Calculated properties

[GGA-PBEsol] tetragonal Te4TlY5 (I4/m): smallest principal value of the phonon-limited resistivity tensor at 300 K with spin-orbit coupling (SOC) = 37.26 μΩ cm, maximum-to-minimum directional resistivity ratio including the spin-orbit interaction = 1.25, phonon-limited resistivity at 77 K from the Ziman formula, including spin-orbit coupling = 8.24 μΩ cm, temperature coefficient of the phonon-limited resistivity at 300 K with spin-orbit coupling = 0.349 % per K, Drude scattering time τ at 300 K (with SOC) = 10.7 fs, PBEsol plasma energy including spin-orbit coupling = 3.27 eV